Computed values

Task: estimate the GGA-PBEsol result for Cu-doped Σ7 (321)[-111] symmetric tilt grain boundary in fcc Rh (areal solute density 1/0.81 nm⁻²) (remark: the same calculation in r2SCAN missed its lab check).
Answer: impurity segregation energy from substitutional solution in bulk rhodium, energetically most favourable site (negative if bound) -0.26 eV